Calculated properties

We ran r2SCAN meta-GGA on La on Al's site next to a vacancy of O in alpha-Al2O3 (space group R-3c) (net spin 1 μB at charge -1 and 0 μB at charge -2) (remark: the spin is unsure; a lower electronic state was found; one charge would lose its carrier to a band; such energies were too low in their lab check) and found that its vertical optical transition energy for electron ionization at q = -2 is 1.03 eV and its vertical PL energy, valence band hole captured by the defect at q = -2 is 6.12 eV.
We ran HSE06 hybrid DFT on the N-vacancy pair (N_O–V_In) in bixbyite indium(III) oxide (6-coordinate In site, mean In–O bond length 2.19 Å, spin-only moments 1 μB (charge +1) and 2 μB (charge 0), charge +1 in a higher-lying local minimum) (remark: one charge is never the lowest (negative U); such energies were too low in their lab check) and found that its vertical optical transition energy for electron ionization at q = 0 is 2.14 eV.
When the Sr-Li pair (Sr_Hf–Li_i) in m-hafnia (net magnetization 1 μB (q = 0), 0 μB (q = -1), metastable geometry for q = -1) is calculated with DD-r2SCAN (remark: one charge is never the lowest (negative U); the host also self-traps holes; such values missed their lab check), the vertical photoionization energy for hole emission from charge state 0 is 3.13 eV.
When the Ga-vacancy pair (Ga_Hf–V_O) in ordered Hf0.5Zr0.5O2 (space group Pc) (O site, 2 Hf + 1 Zr neighbours at a mean 2.11 Å, net moment 1 μB at charge -2 and 0 μB at charge -3) is calculated with DD-r2SCAN (remark: it has rearranged away from the named sites; such values missed their lab check), the vertical optical transition energy for electron ionization at q = -3 is 1.57 eV.
We ran DD-r2SCAN on Fe on Y's site in cubic Y2O3 (space group Ia-3) (on the Y site with 6 O neighbours at a mean 2.28 Å, net spin 3 μB at charge +2 and 4 μB at charge +1) (remark: the host also self-traps holes; such values missed their lab check) and found that its vertical photoionization energy for hole emission from charge state +2 is 2.19 eV.
We ran DD-r2SCAN on substitutional Ba on the Zr site (Ba_Zr) in monoclinic zirconium dioxide (space group P2_1/c) (total spin moment of 2 μB in the +2 charge state and 1 μB in the +1 charge state) (remark: the same atoms are lower as another defect; the host also self-traps holes; such values missed their lab check) and found that its vertical photoionization energy for hole emission from charge state +2 is 2.45 eV.